Calculated properties

LaZnSi₃ (I4̄m2, tetragonal) / MACE-MPA-0 (machine-learned potential) / lowest ω_opt(Γ) (< 0 if imaginary): 80.48 cm-1
TaNb₃S₈ (C2/m, monoclinic) / GFN1-xTB (tight binding) / lowest ω_opt(Γ) (< 0 if imaginary): -41.88 cm-1
Ta2SiP3 (P-4m2) / DFT (PBEsol) / lowest ω_opt(Γ) (< 0 if imaginary): 112.3 cm-1 / ab-plane electron-phonon resistivity at 300 K: 29.07 uOhm cm / electron mean free path at 300 K: 6.271 nm
sodium metaborate (NaBO₂) (Cmc2₁, orthorhombic), +1.5% uniaxial strain along [010] / HSE06 hybrid DFT / lowest ω_opt(Γ) (< 0 if imaginary): 66.76 cm-1